According to r2SCAN+rVV10, an antiparallel bilayer of ZrS2 on H-MoTe2 with its upper layer shifted 5/12 of the cell's long diagonal from AbA AcB stacking (sites lettered from the bottom, anions in capitals, strained to a common lattice, AbA BaC is at 1/3) (remark: not checked against measurements; rough, as the gap is nearly or fully closed) has an E − E(AbA BaC) of 5.72 meV per unit cell, an interlayer gap Δz between the interfacial atomic planes of 3.361 Å and an out-of-plane potential difference (top minus bottom, in vacuum) of -271.8 mV.